## reduced-density amorphous InGaZnO$_{4}$ (ρ = 5.53 g cm⁻³), O atom (bonded to 2 In and 1 Ga; 2.56 Å from the defect) at interstitial H (charge +1; as a hydroxyl; nearest metals Zn at 2.3 Å, Zn at 2.4 Å, In at 2.5 Å, Ga at 2.7 Å and Ga at 3.4 Å)
r2SCAN meta-GGA results
remark: such values missed their lab check; a learned potential made the glass
NQCC C_Q for ¹⁷O: 4.39 MHz
asymmetry parameter η of the electric field gradient tensor: 0.56

## freestanding HfO$_{2}$ membrane with (001) faces and 6 cation layers, derived from the polar oIII polymorph (Pca2_1), polar along c, 1×2 in-plane supercell, 2 ion pairs adsorbed (OH⁻ on the positive side, H⁺ on the negative side), 2 substitutional indium on hafnium sites and 1 oxygen vacancy per 52 Å² supercell, dopants in the cation plane nearest the negative polar surface
r2SCAN+rVV10 results
remark: not checked against measurements
solution energy (taking up bixbyite In2O3 and giving off monoclinic HfO2): -0.275 eV per In

## planar-constrained hexagonal h-AlN with 4.17% of the cations replaced by Sc, cell and ions relaxed to zero stress, single Al$_{46}$Sc$_{2}$N$_{48}$ SQS cell
DFT (PBEsol) results
remark: the same calculation in HSE06 missed its lab check
calculated band gap (counting any defect levels): 3.23 eV

## bare (110) face of molybdenum, reaction MoOF4 → MoOF3* + F* at a full inhibitor layer of (dimethylamino)trimethylsilane (bound by SiMe3(NMe2) → SiC5H14N* + ½ H2; 2.0 per nm²), 1.54 nm² periodic slab, gas held at 10 Pa
transition-state theory on rev-vdW-DF2//r2SCAN+rVV10 results
remark: not checked against measurements; the inhibitors move aside, over an unknown barrier; the product can fall back, so it assumes a further step that takes 1 s; with estimated vibrations
log10 of the site-normalised net rate (s⁻¹) at 250 °C, parallel reactions not considered: 0.7
log10 of the site-normalised net rate (s⁻¹) at 400 °C, parallel reactions not considered: 0.6
log10 of the site-normalised net rate (s⁻¹) at 550 °C, parallel reactions not considered: 0.5

## α-quartz SiO$_{2}$ (#154), S–vacancy defect pair (SO–VO), defect charge of 0
r2SCAN meta-GGA results
mean Bader charge on 2 O atoms at 3.2 Å from the defect centre: -1.62 e
Bader partial charge q on one oxygen atom lying 3.3 Å from the defect center: -1.62 e
Bader partial charge q on one oxygen atom lying 3.8 Å from the defect center: -1.61 e
mean Bader charge on 2 O atoms at 3.9 Å from the defect centre: -1.61 e
mean Bader charge on 2 O atoms at 4.0 Å from the defect centre: -1.62 e
Bader partial charge q on one oxygen atom lying 4.1 Å from the defect center: -1.62 e

## β-phase Si$_{3}$N$_{4}$ (0001) surface with areal densities of 6.0 NH$_{2}$/nm² and 6.0 NH/nm², band of the bend of NH bonded to two Si (the higher in wavenumber of 2 such; 2 modes per cell) at the reacting site before the step N-H* + MoCl5 → N-MoCl4* + HCl, in-plane cell area of 1.5 nm²
rev-vdW-DF2 results
remark: such values missed their lab check in r2SCAN+rVV10
intensity-weighted average harmonic wavenumber: 1191 cm-1

## borosilicate glass (BSG) wet-etch step in which aqueous HF$_{2}$⁻ cleaves the B–O bond of the model cluster [B(OH)F$_{2}$-OSiH$_{3}$]⁻, with 3 extra water molecules treated explicitly, 1 mol L⁻¹ etchant, via a dissociative pathway
DLPNO-CCSD(T)/CBS//B3LYP-D4 plus ωB97M-V/SMD solvation results
remark: this method missed its lab check; in ωB97M-V/SMD it lies below a neighboring minimum, so is no barrier from that side; continuum solvation is poor at so high a charge
Gibbs energy of the first transition state relative to the separated reactants (B-O breaks and H transfer, 25 °C): 88.9 kJ/mol

## reaction OsOF$_{4}$(g) → OsOF$_{3}$(g) + F(g)
r2SCAN-D4//ωB97X-D3(BJ) results
remark: not checked against measurements
bond strength (BDE, 0 K): 3.83 eV